Simulation summary

Q: What does r2SCAN give for ScHf2Zr intermetallic (R3m)?
A: The permittivity at 633 nm (ε1) is -1.8 and the permittivity at 633 nm (ε2) is 19.